the study of a defect (r2SCAN+rVV10, against HSE06's band edges, with one trapped carrier's self-interaction removed) run on monoclinic ZnP2I (P21/c, monoclinic), silicon at the phosphorus position (Si(P)) finished: ΔHf of the defect at EF = E_VBM + Eg/2 in its most favorable growth limit = 0.90 eV
DFT-r2SCAN run on monoclinic zirconium nickel silicide Zr3NiSi3 (C2/m, monoclinic), (10-1) facet, no spin finished: specific surface energy = 2.2 J/m²